{"compound": "tetragonal Ti3Ta2Fe10Sn5", "space_group": "I4/mmm, #139", "method": "r²SCAN", "bulk modulus [GPa]": 142}
{"compound": "tetragonal RhPt3Zn4", "space_group": "P4/mmm, #123", "method": "r²SCAN", "bulk modulus [GPa]": 198}
{"compound": "Zr3OsB4", "space_group": "Pmmm", "method": "r²SCAN", "bulk modulus [GPa]": 236}
{"compound": "cubic V6MnSn", "space_group": "Pm-3, #200", "method": "r²SCAN", "bulk modulus [GPa]": 155}
{"compound": "CdBr2Cl3", "space_group": "P-1", "method": "r2SCAN+rVV10", "bulk modulus [GPa]": 18}
{"compound": "cubic Sr2TiReO6", "space_group": "Fm-3m, #225", "method": "r2SCAN+U", "bulk modulus [GPa]": 192}
{"compound": "trigonal TiSe2 (titanium(IV) selenide)", "space_group": "P-31m, #162", "method": "r2SCAN+rVV10", "bulk modulus [GPa]": 87}
{"compound": "tetragonal CrTiMoO6", "space_group": "P-421m, #113", "method": "r2SCAN+U", "bulk modulus [GPa]": 229}